| compound | system | method | remark | valence band maximum below the vacuum level [eV] |
|---|---|---|---|---|
| SnBrI | 2D sheet, on the lattice of PbBrI | PW91 | doubtful | 5.97 |
| HfSeTe | sheet | DFT (r2SCAN) | - | 4.99 |
| GeSb2Se2Te2 | 2D sheet | hybrid DFT (HSE06) | doubtful | 5.47 |
| Bi3SbTe6 | 2D sheet, -1.5% biaxial strain in its plane | PBE+D3(BJ) | doubtful | 4.27 |
| SnSSe | 2D sheet | DFT (PBEsol) | doubtful | 6.00 |
| BiSbTe3 | 2D sheet | hybrid DFT (HSE06) | doubtful | 5.36 |
| HfTe2I2 | 2D sheet | DFT (PBEsol) | - | 5.28 |
| Bi5SbTe9 | 2D sheet | r2SCAN+D4 | - | 5.54 |
| SnPtSe4 | sheet | DFT (PBE) | - | 5.50 |
| Pt2ZrTiS8 | sheet | LAK | - | 6.43 |
| Bi2Te3 (bismuth telluride) | 2D sheet | BLYP | - | 5.32 |
| PtSe2 | sheet, +1% biaxial strain in its plane | DFT (PBE) | - | 5.71 |
| GeSe (germanium selenide) | 2D sheet | revTPSS | - | 4.26 |
| PtSSe | 2D sheet, -2% biaxial strain in its plane | PW91 | doubtful | 6.32 |
| MgO (magnesium oxide) | 2D sheet | DFT (LDA) | - | 5.45 |
| BaPbSn2F8 | sheet, +1.5% biaxial strain in its plane | PBE+D3(BJ) | - | 6.02 |